At the DFT (PBEsol) level, Sr₂Ca₂SbBiO [I4mm] shows an atomic volume of 27.5 Å³ per atom. According to rev-vdW-DF2, SnHfMoS6 [P3m1] (at 4 GPa) has an atomic volume of 19.4 Å³ per atom. According to MACE-MPA-0 (machine-learned potential), ordered W₀.₅Mo₀.₅Pd₂ [P4/mmm] has an atomic volume of 15.5 Å³ per atom. According to r2SCAN meta-GGA, YCuO₃ [Pm3̄m] has an atomic volume of 10.5 Å³ per atom.